With PW91, we obtain for neutral As on the Ga site (As<sub>Ga</sub>) (next to 3 As and 1 Sb) in rhombohedral Ga<sub>3</sub>AlAs<sub>2</sub>Sb<sub>2</sub> (R3m, No. 160) (32-atom cell) a net spin moment of the cell of 0.087 μB and a largest spin moment on one atom of 0.008 μB.
Calculations on a nanosheet of orthorhombic WMoSe<sub>4</sub> (Pmma, No. 51) (1 layer) with DFT-LDA yield an electron affinity of 3.95 eV.
Calculations on monoclinic Ba<sub>2</sub>N<sub>2</sub>C<sub>2</sub>S<sub>2</sub>ICl (Pm, No. 6) with HSE06@PBE yield a computed band gap of 5.20 eV.
With PET-OMAD-S+D3(BJ) (machine-learned potential), we obtain for a sheet of WSTe (Cm) (2 layers) a cleavage energy of 0.87 J/m².
Calculations on HfSeTe (P3m1) with DFT-LDA yield a density of states within about 0.2 eV of the Fermi level of 0.249 states/eV per atom and a mean Fermi velocity of 4.688 10⁵ m/s.
With Stillinger-Weber (force field), we obtain for monoclinic Zn<sub>3</sub>CdSe<sub>2</sub>S<sub>2</sub> (Pm, No. 6) a bulk modulus of 71 GPa.
With DFT (PBEsol), we obtain for a neutral vacant N site (Va<sub>N</sub>) (next to 1 Ge and 2 Si) in tetragonal GeSi<sub>5</sub>N<sub>8</sub> (I-4, No. 82) (28-atom cell) a mean outward shift of the defect site's first shell of neighbours of -0.092 Å and a largest shift of a host atom of 0.343 Å.
Calculations on monoclinic Ge<sub>5</sub>Si<sub>3</sub>C<sub>2</sub> (Cm, No. 8) with DFT (r2SCAN) yield a lattice constant a of 19.02 Å, a lattice constant b of 3.615 Å, a lattice constant c of 5.134 Å and a β of the conventional cell of 105.4 °.
Calculations on a Nb dopant on a W site (Nb<sub>W</sub>) in a sheet of WTe<sub>2</sub> (1 in 12) with DFT (PBEsol) yield a lattice constant a of 3.497 Å, a height between the outermost atoms of 3.668 Å, a mean distance from the doped site to its 6 nearest neighbours of 2.751 Å and a change in area per atom of 0.490 %.
Calculations on a nanosheet of rhombohedral GeTiO<sub>3</sub> (R-3, No. 148) (2 layers) with DFT (PBEsol) yield an ionization potential of 5.35 eV.
Calculations on the (001) surface of WGe2 (I4/mmm) (16.6 Å film) with revPBE yield a density of states within about 0.2 eV of the Fermi level of 0.637 states/eV per atom.
With DFT (PBEsol), we obtain for trigonal Mg<sub>3</sub>Zn<sub>2</sub>CdS<sub>3</sub>Se<sub>3</sub> (P31m, No. 157) a longitudinal speed of sound in a polycrystal of 4.675 km/s, a transverse speed of sound in a polycrystal of 2.239 km/s and an elastic Debye temperature of 262.1 K.
With WC, we obtain for a (11-20) slab of rhombohedral Li<sub>4</sub>Mg<sub>2</sub>AuGa (R3m, No. 160) (4.6 Å film) (remark: doubtful) a density of states within about 0.2 eV of the Fermi level of 0.277 states/eV per atom.
With DFT-LDA, we obtain for the (001) surface of CdO (Fm-3m) (18.8 Å film) (remark: doubtful) a work function of 5.20 eV.
With DFT (PBEsol), we obtain for the (100) surface of RuSe2 (Pnnm) (12.3 Å film) a work function of 4.80 eV.
Calculations on a (100) slab of tetragonal GaAl<sub>2</sub>PAs<sub>2</sub> (I-4m2, No. 119) (8.0 Å film) with RPBE yield an electron affinity of 4.04 eV.
Calculations on neutral interstitial C (C<sub>i</sub>) in hexagonal MnTe (P6<sub>3</sub>/mmc, No. 194) (32-atom cell) with DFT (PBEsol) (remark: not the ground state) yield a density of states within about 0.4 eV of the Fermi level of 0.897 states/eV per atom, a spin polarisation near the Fermi level of -32.81 % and a net spin moment of the cell of 56.83 μB.
With DFT (PBEsol), we obtain for monoclinic Al<sub>2</sub>In<sub>2</sub>GaAs<sub>5</sub> (Pm, No. 6) an energy of formation of -0.30 eV per atom.
With DFT (PBEsol), we obtain for a (010) slab of monoclinic Hf<sub>3</sub>ZrN<sub>4</sub> (C2/m, No. 12) (6.4 Å film) a density of states within about 0.2 eV of the Fermi level of 0.431 states/eV per atom.
With DFT (PBEsol), we obtain for a (111) slab of cubic Ag<sub>2</sub>O (10.9 Å film) an ionization potential of 5.03 eV.
With PBEsol0, we obtain for a (010) slab of orthorhombic YSc<sub>2</sub>In<sub>2</sub>N<sub>5</sub> (Imm2, No. 44) (6.9 Å film) a computed band gap of 2.45 eV.
With DFT (PBEsol), we obtain for Ta substituting for Mo (site 1 of 3) in WMo3SSe7 (P3m1) (1 in 9) (remark: doubtful) a net spin moment of the cell of 0.168 μB and a largest spin moment on one atom of 0.042 μB.
Calculations on a (11-20) slab of trigonal C<sub>2</sub>Si (P3m1, No. 156) (8.8 Å film) with HSE03 yield an electron affinity of 4.74 eV.
With HSE06@PBE, we obtain for a (10-10) slab of hexagonal MgTe (P6<sub>4</sub>22, No. 181) (10.3 Å film) an ionization potential of 6.02 eV.